First-principles data

gas-phase dissociation RhCp(CO)(NCMe) → Rh(CO)(NCMe) + Cp, NCMe: acetonitrile | ωB97M-V//ωB97X-D3(BJ) (remark: not checked against measurements) | bond dissociation energy (BDE) at 0 K 2.88 eV
amorphous In-Ga-Zn oxide (In:Ga:Zn = 2:2:1), O atom (bonded to 2 In and 1 Ga; 3.73 Å from the defect) at interstitial H (charge +1; as a hydroxyl; nearest metals Ga at 2.4 Å, In at 2.6 Å, In at 2.7 Å, In at 3.0 Å and Ga at 3.3 Å) | HSE06 on r2SCAN geometries (remark: such values missed their lab check; a learned potential made the glass; includes a lasting rearrangement of the glass) | nuclear quadrupole coupling constant C_Q of ¹⁷O 4.81 MHz